Calculated properties

crystal & symmetry & case & functional & remark & net spin magnetic moment per cell [μB] & largest single-site spin moment (m_max) [μB] \\
\hline
GeSi11 & R3 & neutral Si vacancy (V_{Si}) (site 3 of 7), calculated in a cell of 48 atoms & DFT-r2SCAN & - & 2 & 0.262 \\
CaAl2O4 & P21/m & Ca-site Rh (Rh_{Ca}), on 1 of 4 sublattice sites & r²SCAN+rVV10 & - & 3 & 2.281 \\
SrGeV2O8 & P-3 & neutral O vacancy (Vac_{O}) (1-fold site), calculated in a cell of 36 atoms & vdW-DF-cx & - & 2 & 1.242 \\
KAuTe & P63/mmc & Au-site Pb (Pb_{Au}), 12.5% Pb substitution & DFT-r2SCAN & doubtful: the moment doesn't fit the electron count, so bands are partly filled on this k-mesh & 0.556 & 0.181 \\
Ga4Al4Te3Se5 & P3m1 & Sb substituting for Se (site 2 of 5), 1 in 20 & PBEsol+D3 & doubtful: the moment doesn't fit the electron count, so bands are partly filled on this k-mesh & 0.878 & 0.244 \\
In2SeS & P-6m2 & P substituting for Se, 25% P & DFT (LDA) & doubtful & 0.000 & 0.000 \\
FeSi2 & Cmce & Si-site Be (Be_{Si}) (site 1 of 2), 3.12% Be substitution & r²SCAN+rVV10 & doubtful: the moment doesn't fit the electron count, so bands are partly filled on this k-mesh & 1.506 & 1.227 \\
stibnite Sb2S3 & - & Sb-site Cr (Cr_{Sb}) (3-fold site), on 1 of 16 sublattice sites & r²SCAN+rVV10 & - & 3 & 2.859 \\
AlN & - & Al-site Pd (Pd_{Al}), on 1 of 36 sublattice sites & r²SCAN+rVV10 & - & 3 & 1.178 \\
2H-ZnS & - & Zn-site Cr (Cr_{Zn}), on 1 of 18 sublattice sites & DFT-PBEsol & - & 4 & 3.264 \\
SrHfO3 & Cmcm & Re substituting for Sr (8-fold site), 1 in 8 & TASK & - & 3 & 2.823 \\
ordered Hf0.25Ti0.75O2 & Cm & neutral Ti vacancy (V_{Ti}) (site 2 of 3), calculated in a cell of 36 atoms & DFT-r2SCAN & - & 4 & 0.748 \\
Rb5AgSb2 & R-3m & neutral Ag vacancy, 32-atom cell & DFT-r2SCAN & - & 0.999 & 0.157 \\
In2PbBr6 & R3 & Hg substituting for In (site 1 of 2), 1 in 8 & SCAN+rVV10 & - & 0.998 & 0.106 \\
Ca2VN3 & Cmc21 & neutral N self-interstitial (N_{i}), calculated in a cell of 36 atoms & DFT-r2SCAN & - & 1 & 0.259 \\
stannite Cu2HgSiTe4 & I-42m & Hg-site W (W_{Hg}), on 1 of 4 sublattice sites & OFR2 & doubtful: the moment doesn't fit the electron count, so bands are partly filled on this k-mesh & 1.777 & 1.012 \\